NaVS₂F₂ (#11) | r²SCAN | formation energy from the elements: -1.88 eV/atom
C₁₂H₈N₄O (#43) | r²SCAN+rVV10 | 2p orbital population per N atom (occupied states): 3.4 | band center ε_2p − E_VBM of occupied N states: -3.19 eV
Hg₂O₂HBr (#65) | r²SCAN | n-type DOS effective mass: 0.33 m_0 | conduction band effective density of states N_c at 300 K: 4.9e+18 per cm³ | energy difference between the first and second conduction bands: 3.81 eV | valence-band hole effective mass: 1.6 m_0 | hole density-of-states effective mass: 1.9 m_0 | N_V (300 K): 6.8e+19 per cm³
half-Heusler ScPtSb | r²SCAN | 3d orbital population per Sc atom (occupied states): 1.8 | band center ε_3d − E_VBM of occupied Sc states: -2.68 eV | 5d orbital population per Pt atom (occupied states): 9.0 | band center ε_5d − E_VBM of occupied Pt states: -4.20 eV | 5s orbital population per Sb atom (occupied states): 1.6 | band center ε_5s − E_VBM of occupied Sb states: -10.37 eV
Sr₂CrO₅ (#12) | r²SCAN | V_zz at the Cr nucleus: -1.43 ×10²¹ V/m² | EFG asymmetry parameter η at the Cr site: 0.08 | size of the Cr NMR quadrupolar coupling C_Q: 5.19 MHz | highest NQR transition frequency for Cr: 2.60 MHz
Ba₅Pd₂Bi (#140) | r²SCAN | ρλ product along the least favorable axis: 68.1 ×10⁻¹⁶ Ω m² | current spin polarisation P: -3 %
CsCaCo2Cl8 (P-1) | r²SCAN+U+rVV10 | formation energy from the elements: -1.55 eV/atom
C₁₄H₈Fe₂N₂O₈Se₂ (#4) | r²SCAN+rVV10 | volume: 12.2 Å3/atom
CsMnPuI₆ (#149) | HSE06 | calculated lowest direct bandgap: 2.90 eV
SnV₃O₈ (#8) | HSE06 | calculated lowest direct bandgap: 1.34 eV | calculated fundamental gap including spin–orbit effects: 1.33 eV
Fr₃Rb₂AuSb₂ (#166) | r²SCAN+rVV10 | 5p orbital population per Sb atom (occupied states): 4.6 | band center ε_5p − E_VBM of occupied Sb states: -0.80 eV
Ce4NpO10 (I4/mmm) | r²SCAN | J_s: 0.17 T
Cu₂MnSnTeSe₃ (#8) | r²SCAN+rVV10 | electron effective mass at 5° from the c axis: 0.091 m_0 | electron m* (∥ b): 0.13 m_0 | electron effective mass m* along a direction tilted 5° from the reciprocal axis a*: 0.14 m_0
HfZr2NiRh2Al3 (Amm2) | r²SCAN | reflectivity at 450 nm: 54 % | reflectivity at 550 nm: 60 % | reflectivity at 633 nm: 55 % | reflectivity at 650 nm: 55 %
CuIn₂PSe₂ (#119) | r²SCAN+rVV10 | electron effective mass in the ab plane: 0.044 m_0 | electron effective mass along c: 0.043 m_0
MgAg₆Zn (#123) | r²SCAN | volume-specific absorption cross-section σ_abs/V of a small sphere in H₂O (400–700 nm): 32 μm²/μm³ | volume-specific absorption cross-section σ_abs/V of a small sphere in H₂O (700–1350 nm): 0.60 μm²/μm³
CaPd₆Al₄ (#187) | r²SCAN | calculated band gap E_g: 0.00 eV
Nb₅Te₄ (#87) | r²SCAN | bulk modulus K: 80 GPa
Ba2Zn4Ga3Ge (P-4m2) | r²SCAN | imaginary dielectric function ε_2 (interband only) at 3 eV: 15 | imaginary dielectric function ε_2 (interband only) at 5 eV: 5.7
C₂₈H₃₂O₄S₂ (#2) | r²SCAN+rVV10 | avg. Bader vol. (C): 9.1 Å3 | avg. Bader vol. (H): 6.9 Å3 | avg. Bader vol. (O): 16.0 Å3 | avg. Bader vol. (S): 24.1 Å3
NiPt₆Zn (#123) | r²SCAN | avg. Bader vol. (Ni): 9.8 Å3 | avg. Bader vol. (Pt): 16.1 Å3 | avg. Bader vol. (Zn): 9.7 Å3
Mg7In2Ga (P3m1) | r²SCAN | C11: 68.0 GPa | C12: 40.3 GPa | C13: 19.8 GPa | C33: 90.8 GPa | C44: 22.0 GPa | C14: 9.7 GPa
Li4Pd3 (I4/mmm) | r²SCAN | 4d orbital population per Pd atom (occupied states): 9.6 | normalized first moment of the occupied Pd 4d projected density of states about E_F: -2.39 eV
YCuAl3 (Pnma) | r²SCAN | ε′(633 nm): 1.9 | imaginary dielectric function ε_2(633 nm): 32